First-principles data

Crystal  Space group  System  measured  Functional  Remark  Result
AuGa  Pnma  $\mathrm{Si_{Ga}}$ center, 6.25% Si doping  -  PBE  -  mean distance from the doped site to its 8 nearest neighbours 2.746 Å; change in volume per atom -0.337 %
rutile-type RhO$_2$  -  $\mathrm{H_{i}}^{×}$ center, 24-atom host supercell, O-rich regime  -  PBE  -  formation energy -0.62 eV
(11-20) NbVN$_2$ surface  P-6m2  film thickness 8.6 Å  -  PBE  -  work function 4.03 eV
ScLaBiAlO6  R3  -  -  LDA  -  lattice constant a 5.486 Å; lattice constant c 13.50 Å
(111) Mg$_2$OsH$_6$ surface  Fm-3m  film thickness 3.8 Å  -  HSE06@PBE  -  electron affinity 1.04 eV
GeS  -  sheet  -  LDA  -  ionization energy 5.30 eV
galena (PbS)  Fm-3m  (110) surface, 14.6 Å film  PbS (Fm-3m): ionisation energy = 5 eV (photoemission threshold)  r2SCAN+rVV10  -  ionization energy 4.39 eV
PdPt$_2$Ni$_{12}$  C2/m  -  -  MACE-MPA-0 (machine-learned potential)  -  shear modulus (Hill average) 89.49 GPa; Young's modulus (Hill average) 235.2 GPa; highest zone-centre vibration of the computed cell 268.8 cm⁻¹; energy of mixing from PdNi4 and PtNi4 in the R-3m structure -2.100 meV/atom; Poisson's ratio (Hill average) 0.314; longitudinal speed of sound in a polycrystal 5.481 km/s
Rb$_3$Cr$_2$Cl$_9$  P6$_3$/mmc  $\mathrm{Br_{Cl}}$ center (4-fold site), 1 in every 18 substituted  -  LAK  -  calculated widest gap near the Fermi level 2.593 eV; calculated gap between filled and empty levels 2.593 eV
NbMoSe3Te  P3m1  -  -  r2SCAN+rVV10  -  density of states within about 0.4 eV of the Fermi level 0.443 states/eV per atom
SrAg$_4$PbO$_4$  C2  $\mathrm{P_{O}}$ center (3-fold site), 1 in every 12 substituted  -  HSE06@PBE  -  calculated widest gap near the Fermi level 0.993 eV; calculated gap between filled and empty levels 0.905 eV; net spin moment of the cell 1 μB; largest spin moment on one atom 0.168 μB
zinc-blende BeSe  F-43m  Cl substituting for Se, 1 in 27  -  TPSS  doubtful: it includes the strain energy of another functional's geometry  substitution energy 1.94 eV
Ni2Cu3  C2/m  (001) surface, 8.0 Å film  -  r2SCAN  doubtful: it includes the strain energy of another functional's geometry  surface energy 2.52 J/m²
GaInO3  R3c  (11-20) surface, 5.3 Å film  -  r2SCAN  -  mean distance to the nearest neighbour 1.956 Å; distance between the film's outermost nuclei 4.328 Å; shortest distance between two atoms 1.870 Å
InP  -  thin film exposing the (110) face, with a thickness of about 12 Å  -  GLLB-SC  -  calculated smallest direct gap 2.242 eV
Sn3Se5S  R3  -  -  PET-OMAD-S+D3(BJ) (machine-learned potential)  -  shear modulus (Hill average) 21.04 GPa; Young's modulus (Hill average) 54.89 GPa; elastic constant C11 111.9 GPa; elastic constant C12 40.57 GPa; elastic constant C13 34.46 GPa; elastic constant C33 40.78 GPa